First-principles data

Q: What does optB88-vdW//rev-vdW-DF2 give for CH3CH2CH3 adsorbed on Co(0001) (remark: the same calculation in rev-vdW-DF2 missed its lab check on binding energies)?
A: The harmonic free energy of adsorption at 10 Pa (200 °C) is 0.64 eV, the harmonic free energy of adsorption at 10 Pa (300 °C) is 0.85 eV and the harmonic free energy of adsorption at 10 Pa (400 °C) is 1.07 eV.

Task: estimate the B2GP-PLYP-D3(BJ)//ωB97X-D3(BJ) result for the gas-phase dissociation Zr(OMe)3(SMe) → Zr(OMe)3 + SMe (remark: not checked against measurements).
Answer: bond dissociation energy at 0 K 3.71 eV

Q: What does RPBE give for an ordered alloy with As on 1 of 8 N sites in AlN (P63mc) (wurtzite structure, neutral Al8N7As cell of symmetry P3m1)?
A: The mean lattice constant a (of the host's cell) is 3.264 Å and the mean lattice constant c (of the host's cell) is 5.219 Å.

Q: What does r²SCAN-D4//ωB97X-D3(BJ) give for the gas-phase reaction WCl5 + SiH(OSiH3)3 → W(Si(OSiH3)3)Cl4 + HCl (second reactant: a molecular model of a hydride; surface modeled: silica) (remark: not checked against measurements; another of the model's groups binds in the highest saddle, which may lie too low; strong spin-orbit coupling is left out)?
A: The activation enthalpy at 298 K (from separated reactants, doublet path) is 92.8 kJ/mol.

Q: What does DFT-PBEsol give for oxygen-deficient Sc-doped rutile TiO2 (2 Ti-site Sc and 1 O vacancy in 8 f.u.) (lowest arrangement found, (110) film clamped to the lattice of MoO2, space group Cm) (remark: not checked against measurements; for one orientation of the dopants)?
A: The lowest zone-center optical phonon (23-atom cell, no LO-TO splitting) is 87 cm-1 and the highest zone-center optical phonon (23-atom cell, no LO-TO splitting) is 870 cm-1.

Q: What does ωB97M-V/SMD//B3LYP-D4 give for the intermediate in the aqueous cleavage of the Ge-O bond of Ge(OH)3-OSiH3 (a cluster model of SiGe's oxide) by OH⁻ (3 further explicit waters, etchant at 1 mol/L, associative path; at this point: adduct)?
A: The Ge-O Wiberg bond order (bond to the leaving group) is 0.55, the intrinsic atomic orbital charge on the central Ge is 1.71 e and the intrinsic atomic orbital charge on the leaving O is -1.02 e.

Task: estimate the r²SCAN-D4//ωB97X-D3(BJ) result for the gas-phase dissociative ionization e⁻ + CoMe → Co⁺ + CH3 + 2 e⁻ (remark: not checked against measurements; the double hybrid and the other functionals disagree).
Answer: thermochemical threshold energy at 0 K 10.34 eV

Q: What does DFT-r2SCAN give for P42/nmc tetragonal Hf0.5Zr0.5O2 containing 12.5% lutetium and 12.5% tantalum on the metal sites (stress-free, one quasi-random Hf12Zr12Lu4Ta4O64 cell) (remark: not checked against measurements)?
A: The shortest edge of the pseudocubic cell is 5.091 Å, the middle edge of the pseudocubic cell is 5.102 Å and the longest edge of the pseudocubic cell is 5.209 Å.